Calculated properties

Q: What does r2SCAN with semicore states give for a Zn atom (bonded to 4 O at 1.87 to 2.03 Å) in amorphous InGaZnO4 (pristine structure from quench run 8) (remark: such values missed their lab check; a learned potential made the glass)?
A: The ⁶⁷Zn quadrupolar coupling constant C_Q is 26.5 MHz.